Simulation summary

Ga5InN6 [R3] by DFT-r2SCAN => direction-averaged hole mass mh (harmonic mean) 0.425 m₀
WTeO₆ [P4cc] by DFT-PBEsol (remark: doubtful: the gap is so narrow that the bands may be inverted) => direction-averaged hole mass mh (harmonic mean) 1.670 m₀
MgPbSn2O6 [P4/mmm] by DFT-PBEsol (remark: doubtful) => direction-averaged hole mass mh (harmonic mean) 1.592 m₀
Li₂GeS₃ [Cc], shear strain of +2.25% between the [001] and [010] directions by DFT-PBE (remark: doubtful) => direction-averaged hole mass mh (harmonic mean) 0.828 m₀
SbBN₂ [P3̄m1], +3% [0001] uniaxial strain by DFT (LDA) => direction-averaged hole mass mh (harmonic mean) 0.561 m₀
In₂GaAl₃P₆ [P4̄m2], -3% (110) biaxial strain, out-of-plane dimension fixed by DFT-r2SCAN => direction-averaged hole mass mh (harmonic mean) 0.297 m₀, ΔE vs. the undeformed cell 24.47 meV/atom, average in-plane stress (tensile positive) -6.295 GPa
Mg₂Zn₃O₅ [R3m] by mBJ => direction-averaged hole mass mh (harmonic mean) 1.419 m₀
MgSnS₂ [P4mm] by DFT (LDA) (remark: doubtful) => direction-averaged hole mass mh (harmonic mean) 0.277 m₀
MoSTe, 2D sheet, uniaxial strain εxx = +1%, x ∥ shortest lattice vector by LDA (VWN) => direction-averaged hole mass mh (harmonic mean) 4.490 m₀
Y₂TaNbO₈ [P2], +3% [010] uniaxial strain by DFT-PBE => direction-averaged hole mass mh (harmonic mean) 2.148 m₀, ΔE vs. the undeformed cell 3.429 meV/atom, tension-positive uniaxial stress 2.902 GPa
MgZn₃O₄ [P3m1], -3.6% (112̄0) biaxial strain, out-of-plane dimension fixed by AM05 => direction-averaged hole mass mh (harmonic mean) 0.854 m₀
CdZnTe₂ [P3m1], biaxial ε∥ = +1%, (0001) plane by DFT-PBEsol => direction-averaged hole mass mh (harmonic mean) 0.155 m₀
VCoSi [F4̄3m], biaxial ε∥ = -1%, (001) plane by DFT-r2SCAN (remark: doubtful) => direction-averaged hole mass mh (harmonic mean) 0.699 m₀
beta-Sn3N4 [P63/m], -4.5% uniaxial strain along [0001], other dimensions held by DFT-PBEsol (remark: doubtful: the gap is so narrow that the bands may be inverted) => direction-averaged hole mass mh (harmonic mean) 1.585 m₀
AlB5As6 [Amm2] by r²SCAN+D3(BJ) => direction-averaged hole mass mh (harmonic mean) 0.509 m₀
GaP, biaxial ε∥ = +1.2%, (001) plane by DFT-PBE => direction-averaged hole mass mh (harmonic mean) 0.187 m₀, ΔE vs. the undeformed cell 2.272 meV/atom, average in-plane stress (tensile positive) 1.541 GPa; vs expt.: unstrained GaP (F-43m): hole mass = 0.6 m_e (weighted average)
MgCdZn4O6 [Cm] by DFT-PBE => direction-averaged hole mass mh (harmonic mean) 0.498 m₀
Cd₄S₃Se [P4̄3m], +1% [110] uniaxial strain by GLLB-SC => direction-averaged hole mass mh (harmonic mean) 0.341 m₀
VReS4, sheet by GLLB-SC => direction-averaged hole mass mh (harmonic mean) 2.993 m₀
NaAgS [Pnma], at 8 GPa by DFT-PBE (remark: doubtful: the gap is so narrow that the bands may be inverted) => direction-averaged hole mass mh (harmonic mean) 0.190 m₀
Ga₅AlSb₆ [P3m1] by DFT-r2SCAN => direction-averaged hole mass mh (harmonic mean) 0.074 m₀
ScTaO₄ [I4₁/a] by DFT-PBE => direction-averaged hole mass mh (harmonic mean) 1.770 m₀
AgBF₄ [Cmcm] by DFT-PBEsol (remark: doubtful) => direction-averaged hole mass mh (harmonic mean) 4.511 m₀
Sn₂HfZrO₆ [Fm3̄m] by DFT-PBEsol => direction-averaged hole mass mh (harmonic mean) 0.376 m₀
Sr3Ti2SnO9 [P4/mmm] by DFT-PBE (remark: doubtful) => direction-averaged hole mass mh (harmonic mean) 1.157 m₀
Mg₂CdHgTe₄ [Cm] by DFT-PBE => direction-averaged hole mass mh (harmonic mean) 0.233 m₀
spinel CdAl₂O₄, +1.6% [001] uniaxial strain by DFT (LDA) => direction-averaged hole mass mh (harmonic mean) 0.945 m₀, ΔE vs. the undeformed cell 0.914 meV/atom, tension-positive uniaxial stress 1.810 GPa
Sb₂AsPO₁₀ [C2], -0.75% [001] uniaxial strain by DFT-PBE => direction-averaged hole mass mh (harmonic mean) 2.335 m₀, ΔE vs. the undeformed cell 0.639 meV/atom, tension-positive uniaxial stress -1.666 GPa
Al4PAs3 [Pmm2], -1.6% biaxial strain in the (001) plane by DFT-r2SCAN (remark: doubtful) => direction-averaged hole mass mh (harmonic mean) 0.294 m₀
Cs₂S₃ [Cmc2₁], shear strain of +5.4% between the [010] and [001] directions by DFT-PBEsol (remark: doubtful) => direction-averaged hole mass mh (harmonic mean) 2.982 m₀
WGePbO₆ [P2], at 0.5 GPa by DFT-PBE => direction-averaged hole mass mh (harmonic mean) 2.778 m₀
AgTlTeO₃ [Iba2], shear strain of +3.38% between the [100] and [010] directions by rev-vdW-DF2 => direction-averaged hole mass mh (harmonic mean) 4.362 m₀, ΔE vs. the undeformed cell 0.494 meV/atom, stress in shear 0.262 GPa